DFT results

Formula, Symmetry, Method, Result
La₂ZnGa, P4/mmm, r²SCAN, mean La Bader volume 25.3 Å3; mean Zn Bader volume 26.6 Å3; mean Ga Bader volume 29.7 Å3
V3AuC2, P63/mmc, r²SCAN, mean V Bader volume 8.6 Å3; mean Au Bader volume 20.9 Å3; mean C Bader volume 10.6 Å3
WMoS₄, P3̄m1, r2SCAN+rVV10, mean W Bader volume 12.7 Å3; mean Mo Bader volume 12.4 Å3; mean S Bader volume 20.9 Å3
KInThBr6, P-31c, r2SCAN+rVV10, mean K Bader volume 22.6 Å3; mean In Bader volume 32.1 Å3; mean Th Bader volume 21.3 Å3; mean Br Bader volume 43.7 Å3